First-principles data

1. MgCp2 adsorbed on bare anatase TiO2(101), molecular adsorbate, areal density 0.86 nm⁻²: r2SCAN+rVV10 (remark: partly dissociated, with a bond stretched by over 18%) net Bader charge on the adsorbate 0.27 e, vacuum level shift on adsorption -0.20 eV
2. SiMe3(OMe) adsorbed on bare Ge(100), with buckled dimers (p(2×2)), coverage 0.78 per nm², intact: r2SCAN+rVV10 net Bader charge on the adsorbate 0.01 e, vacuum level shift on adsorption -0.95 eV
3. CH3C(CH)CH2 adsorbed on the N/Ti-terminated TiN(100) surface: rev-vdW-DF2 net Bader charge on the adsorbate -0.91 e, work function change on adsorption (one adsorbate per 1.07 nm²) 0.57 eV, highest harmonic wavenumber of the adsorbate 3013 cm-1
4. RuCp2 adsorbed on chlorinated monoclinic HfO2(-111), with 2.3 terminal Cl and 6.9 bridging Cl per nm², coverage 0.76 per nm², intact: r2SCAN+rVV10 net Bader charge on the adsorbate 0.02 e, vacuum level shift on adsorption -0.13 eV
5. AlCl3 adsorbed on the clean Pt(111) surface, molecular adsorbate, areal density 0.94 nm⁻²: r2SCAN+rVV10 net Bader charge on the adsorbate 0.34 e, work function change on adsorption 0.25 eV
6. MoCl5* on O-precovered Mo(110), 6.2 O nm⁻², 1.12 nm² surface supercell: rev-vdW-DF2 (remark: the layer rearranges into a higher form than its reference, and a lower one may exist; it may split as it lands) net Bader charge on the adsorbate -1.48 e, work function change on adsorption 0.85 eV, highest harmonic wavenumber of the adsorbate 337 cm-1
7. CH2N adsorbed on the Co (0001) facet: rev-vdW-DF2 net Bader charge on the adsorbate -0.65 e, work function change on adsorption (one adsorbate per 0.85 nm²) -0.42 eV, highest harmonic wavenumber of the adsorbate 3067 cm-1
8. Mo(CO)6 adsorbed on bare β-Ga2O3(010), coverage 0.73 per nm², intact: r2SCAN+rVV10 (remark: the surface is metastable, as it has a lower form) net Bader charge on the adsorbate 0.15 e, vacuum level shift on adsorption -0.73 eV
9. tricarbonyl(2,3-dimethylbutadiene)ruthenium adsorbed on Si(100)-(2×1), with one OH and one H on each dimer, and every OH on the same side of the row, molecular adsorbate, areal density 0.85 nm⁻²: r2SCAN+rVV10 net Bader charge on the adsorbate -0.01 e, vacuum level shift on adsorption -0.05 eV
10. Ti(NEtMe)4 adsorbed on bare Cu(111), molecular adsorbate, areal density 0.67 nm⁻²: r2SCAN+rVV10 net Bader charge on the adsorbate 0.07 e, work function change on adsorption -1.58 eV
11. Hf(N(CH3)2)2Cp adsorbed on Si-terminated HfSi(210) (axes b < c < a): rev-vdW-DF2 net Bader charge on the adsorbate 0.04 e, work function change on adsorption (one adsorbate per 2.14 nm²) -0.72 eV, highest harmonic wavenumber of the adsorbate 3156 cm-1
12. MeOH adsorbed on β-Si3N4(0001) with 6.0 NH2 and 6.0 NH per nm², molecular adsorbate, areal density 0.67 nm⁻²: r2SCAN+rVV10 net Bader charge on the adsorbate -0.04 e, vacuum level shift on adsorption 0.16 eV
13. Ta(NtBu)(NEt2)3 adsorbed on bare Cu2O(111), molecular adsorbate, areal density 0.81 nm⁻²: r2SCAN+rVV10 (remark: the surface is metastable, as it has a lower form) net Bader charge on the adsorbate 0.16 e, vacuum level shift on adsorption -1.05 eV
14. AlMe2Cl adsorbed on fluorinated α-Al2O3(0001), with 5.1 terminal F and 5.1 bridging F per nm², molecular adsorbate, areal density 0.73 nm⁻²: r2SCAN+rVV10 net Bader charge on the adsorbate 0.10 e, vacuum level shift on adsorption -0.95 eV
15. Ni(dmap) adsorbed on Ni(111), dmap: 1-dimethylamino-2-propoxide: rev-vdW-DF2 net Bader charge on the adsorbate 0.01 e, work function change on adsorption (one adsorbate per 0.85 nm²) -1.78 eV, highest harmonic wavenumber of the adsorbate 3037 cm-1
16. HCO adsorbed on the Rh (111) facet: rev-vdW-DF2 (remark: some starts fell apart, so it may be short-lived) net Bader charge on the adsorbate -0.37 e, work function change on adsorption (one adsorbate per 1.01 nm²) -0.06 eV, highest harmonic wavenumber of the adsorbate 2877 cm-1
17. Zr(NEtMe)4 adsorbed on bare α-quartz SiO2(0001), closed by siloxane bridges, molecular adsorbate, areal density 0.70 nm⁻²: r2SCAN+rVV10 net Bader charge on the adsorbate 0.03 e, vacuum level shift on adsorption 0.08 eV
18. CHCHCHCC adsorbed on Si-terminated hexagonal MoSi2(10-11): rev-vdW-DF2 net Bader charge on the adsorbate -3.46 e, work function change on adsorption (one adsorbate per 1.07 nm²) -0.40 eV, highest harmonic wavenumber of the adsorbate 3066 cm-1
19. chlorine adatom on the clean AlN (10-10) surface, 1.08/nm² coverage: r2SCAN+rVV10 net Bader charge on the adsorbate -0.83 e, vacuum level shift on adsorption 0.67 eV, magnitude of the adsorbate's Hirshfeld spin moment 0.04 μB
20. CCHCC adsorbed on the Ru (10-15) facet: rev-vdW-DF2 net Bader charge on the adsorbate -1.19 e, work function change on adsorption (one adsorbate per 1.35 nm²) -0.05 eV, highest harmonic wavenumber of the adsorbate 3029 cm-1
21. SiH4 on Si-precovered (16.1 nm⁻²), Si-terminated CoSi2(111), 1.12 nm² surface supercell: rev-vdW-DF2 net Bader charge on the adsorbate -0.03 e, work function change on adsorption -0.05 eV, highest harmonic wavenumber of the adsorbate 2172 cm-1
22. SiH2Cl2 on the bare Ta-terminated θ-TaN(0001) surface, molecular adsorbate, areal density 1.12 nm⁻²: r2SCAN+rVV10 (remark: the surface is metastable, as it has a lower form; at best metastable, as a reacted form is lower in r2SCAN+rVV10) net Bader charge on the adsorbate -1.13 e, work function change on adsorption -0.04 eV
23. HfCp2Cl2 adsorbed on 4H-SiC(0001), with one OH on each top Si atom, coverage 1.02 per nm², intact: r2SCAN+rVV10 (remark: an idealized termination) net Bader charge on the adsorbate 0.01 e, vacuum level shift on adsorption 0.28 eV
24. SiMe3(OMe) adsorbed on bare NiAl(110), molecular adsorbate, areal density 1.08 nm⁻²: r2SCAN+rVV10 net Bader charge on the adsorbate -0.15 e, work function change on adsorption -1.39 eV